SnIrRuMn (space group F-43m, No. 216), 193Ir Mössbauer spectrum by r²SCAN → Mössbauer quadrupole splitting of iridium 0.19 mm/s, V_zz(Ir) 1.25 ×10²¹ V/m², EFG asymmetry parameter η at the Ir site 0.00
Lu2Ba3O6 (space group I4/mmm, No. 139), holes by HSE06 + SOC → peak thermoelectric power factor per relaxation time at 300 K 24 ×10¹⁰ W/(m K² s), peak thermoelectric power factor per relaxation time at 600 K 52 ×10¹⁰ W/(m K² s), peak thermoelectric power factor per relaxation time at 900 K 61 ×10¹⁰ W/(m K² s)
IrRh4Fe (space group Pmmm, No. 47) by r²SCAN + SOC → orbital magnetic moment of iron with spins along the b axis 0.059 Bohr magnetons
Ga2ZnAu2Sr (space group P-3m1, No. 164) by r²SCAN → V_zz(Au) 10.0 ×10²¹ V/m², EFG asymmetry parameter η at the Au site 0.00
CoZrSc3 (space group C2/m, No. 12) by r²SCAN + SOC → MAE density 0.012 MJ/m³, magnetocrystalline anisotropy (MCA) 0.0081 meV per magnetic atom
cubic SrTiO3 (110)/tetragonal Pb2ZrTiO6 (110) [perovskite (100)] interface by r²SCAN+rVV10 with HSE06 band edges (remark: this method missed its lab check) → conduction band offset of SrTiO3 with respect to Pb2ZrTiO6 -1.51 eV
C14H16N2O (space group P-1, No. 2) by r²SCAN+rVV10 shifted to the HSE06 gap → calculated energy difference ΔE (absorption onset minus band gap) 0.05 eV
Ga2Cr3V3 (space group R32, No. 155) by r²SCAN → spin wave stiffness parameter D_sw 6560 meV Å², magnetic exchange stiffness (A_ex) 36 pJ/m
PdCuAuGa (space group Pmmm) by r²SCAN → V_zz(Au) -14.6 ×10²¹ V/m², EFG asymmetry parameter η at the Au site 0.68, magnitude of C_Q(Au) 193 MHz, highest zero-field quadrupole resonance frequency of the Au nuclei 104 MHz
AuPdFe2 (space group P4/mmm, No. 123) by r²SCAN → V_zz(Au) 3.21 ×10²¹ V/m², EFG asymmetry parameter η at the Au site 0.00, magnitude of C_Q(Au) 42.5 MHz, highest zero-field quadrupole resonance frequency of the Au nuclei 21.3 MHz
SrBa2B6O12 (space group R-3c, No. 167), temperature: 300 K by r²SCAN → median free path ℓ of the phonons that carry heat 29 nm, median lifetime of heat-carrying phonons 8.7 ps
lanthanum oxysulfate (space group C2/c, No. 15), oxygen self-interstitial (O_i), optimal growth conditions for forming the defect by r²SCAN with HSE06 band edges → defect formation energy of the +2 charge state for E_F at the valence band edge -0.10 eV
SnMnK2Br6 (space group R-3, No. 148) by r²SCAN + SOC → orbital moment per Mn atom for M ∥ [1 −0.52 −0.35] 0.014 Bohr magnetons, orbital moment per Mn atom for M ∥ [1 0.35 0.46] 0.014 Bohr magnetons
Os2ThGe2 (space group I4/mmm, No. 139) by r²SCAN → magnitude of C_Q(Os) 115 MHz, highest zero-field quadrupole resonance frequency of the Os nuclei 57.7 MHz
Au2Pt3Ba (space group P6/mmm, No. 191) by r²SCAN → V_zz(Au) -32.2 ×10²¹ V/m², EFG asymmetry parameter η at the Au site 0.00, magnitude of C_Q(Au) 425 MHz, highest zero-field quadrupole resonance frequency of the Au nuclei 213 MHz
tr3-calcium disilicide, holes by HSE06 + SOC → peak thermoelectric power factor per relaxation time at 300 K 0.51 ×10¹⁰ W/(m K² s), peak thermoelectric power factor per relaxation time at 600 K 1.7 ×10¹⁰ W/(m K² s), peak thermoelectric power factor per relaxation time at 900 K 2.2 ×10¹⁰ W/(m K² s)
Al(SeO4)F (space group C2/c) by r²SCAN → m* (hole polaron) 14 m₀
Bi2PdFeZr2 (space group I-42d, No. 122) by HSE06 + SOC → Seebeck coefficient S_a of the undoped material at 600 K -126 μV K⁻¹, Seebeck coefficient S_a of the undoped material at 900 K -83 μV K⁻¹, thermoelectric power of the undoped crystal parallel to the c axis at 600 K -570 μV K⁻¹, thermoelectric power of the undoped crystal parallel to the c axis at 900 K -377 μV K⁻¹
PtRhTa2 (space group I4/mmm, No. 139) by r²SCAN → V_zz(Pt) -7.20 ×10²¹ V/m², EFG asymmetry parameter η at the Pt site 0.00
rhombohedral Y2C (0001)/cubic PbSe (100) interface by r²SCAN+rVV10 with HSE06 band edges (remark: this method failed a lab check: a barrier's change between two metals on one substrate) → Schottky barrier Φ_n 0.17 eV, Schottky barrier Φ_p -0.01 eV
AuPd8Sc2 (space group C2/m, No. 12), 197Au Mössbauer spectrum by r²SCAN → Mössbauer quadrupole splitting of gold -0.46 mm/s, V_zz(Au) -3.78 ×10²¹ V/m², EFG asymmetry parameter η at the Au site 0.93
GaNiMn2C (space group P4/mmm, No. 123) by r²SCAN + SOC → m_orb(Mn) for M ∥ c 0.010 Bohr magnetons, m_orb(C) for M ∥ c -0.001 Bohr magnetons, μ_orb of Mn (spins ∥ a) 0.005 Bohr magnetons, μ_orb of C (spins ∥ a) 0.002 Bohr magnetons
IrMgSb (space group Pnma, No. 62) by r²SCAN → V_zz(Ir) 17.7 ×10²¹ V/m², EFG asymmetry parameter η at the Ir site 0.48
O66.67Zr33.33 glass, interstitial nickel (Ni_i), site-averaged by HSE (remark: this method missed its lab check; a learned potential made the glass; only 2 of 6 sites gave a value) → vertical transition level (+3 → +4) relative to the valence band maximum -0.43 eV, vertical defect level below E_c, charge state +3 to +4 5.75 eV
NpN (space group Fm-3m) by r²SCAN → Drude plasma energy ħΩ_p 3.40 eV, √⟨v_F²⟩ 3.31 ×10⁵ m/s, λ × ρ_0 17.4 ×10⁻¹⁶ Ω m², spin polarization of the current -39 %
Cs2CdFeC6N6 (space group Fm-3m, No. 225), electrons by HSE06 + SOC → maximum power factor divided by relaxation time at 300 K with a Seebeck coefficient magnitude of at least 100 μV/K 3.1 ×10¹⁰ W/(m K² s), maximum power factor divided by relaxation time at 600 K with a Seebeck coefficient magnitude of at least 100 μV/K 7.6 ×10¹⁰ W/(m K² s)
WBa2O3F4 (space group Cc, No. 9), antisite fluorine on the oxygen sublattice (F_O), Wyckoff position 4a (0.06, 0.41, 0.18) by r²SCAN with HSE06 band edges → (+/0) donor level below the conduction band 1.27 eV, (0/-) acceptor level below the conduction band 0.18 eV
Nb3TiO6 (space group R-3, No. 148), chlorine at the oxygen position (Cl_O), 18f position, fractional coordinates 0.08, 0.24, 0.17, synthesis conditions most favouring the defect by r²SCAN with HSE06 band edges → formation energy with the Fermi level at midgap 1.29 eV
PtRhLa2 (space group P21/m, No. 11) by r²SCAN → V_zz(Pt) 15.6 ×10²¹ V/m², EFG asymmetry parameter η at the Pt site 0.17
calcium nitride (space group C2/m, No. 12), electrons by r²SCAN + SOC → peak thermoelectric power factor per relaxation time at 300 K 7.0 ×10¹⁰ W/(m K² s), peak thermoelectric power factor per relaxation time at 600 K 15 ×10¹⁰ W/(m K² s), peak thermoelectric power factor per relaxation time at 900 K 24 ×10¹⁰ W/(m K² s)
AgInS2O8 (space group C2/m, No. 12), oxygen monovacancy (V_O), Wyckoff position 4i (0.27, 0, 0.11), at the chemical potential limit that most favours the defect by r²SCAN with HSE06 band edges (remark: further charges may be stable) → defect formation energy of the +2 charge state for E_F at the valence band edge -0.04 eV, defect formation energy of the 0 charge state for E_F at the valence band edge 1.03 eV
NiHg2K2Br8 (space group C2/m, No. 12) by r²SCAN+U+rVV10 → calculated minimum direct band gap 1.99 eV, calculated band-gap energy (incl. SOC) 1.98 eV